Simulation summary

formula  system  functional  remark  electron energy at the peak of the ionization cross section [eV]
gaseous SiH3(SMe)  name: (methanethiolato)silane  binary-encounter-Bethe (BEB) theory on G0W0 levels//ωB97X-D3(BJ)  not checked against measurements  62
gaseous BOF  name: fluorooxoboron  binary-encounter-Bethe (BEB) theory on G0W0 levels//ωB97X-D3(BJ)  not checked against measurements  103
gaseous GaMe3(AsH3)  name: (arsine)trimethylgallium  binary-encounter-Bethe (BEB) theory on G0W0 levels//ωB97X-D3(BJ)  not checked against measurements  68
gaseous SiCl2(OSiH3)  name: dichloro(siloxo)silicon  binary-encounter-Bethe (BEB) theory on G0W0 levels//ωB97X-D3(BJ)  not checked against measurements  70
gaseous Si(NH2)(NMe2)3  name: aminotris(dimethylamino)silane  binary-encounter-Bethe (BEB) theory on G0W0 levels//ωB97X-D3(BJ)  not checked against measurements  73
gaseous SnH3(NMe2)  name: (dimethylamido)trihydridotin  binary-encounter-Bethe (BEB) theory on G0W0 levels//ωB97X-D3(BJ)  not checked against measurements  67
gaseous MgCp(SiH3)  name: (cyclopentadienyl)(silyl)magnesium  binary-encounter-Bethe (BEB) theory on G0W0 levels//ωB97X-D3(BJ)  not checked against measurements  62
gaseous SnF4(PMe3)  name: tetrafluoro(trimethylphosphine)tin  binary-encounter-Bethe (BEB) theory on G0W0 levels//ωB97X-D3(BJ)  not checked against measurements  88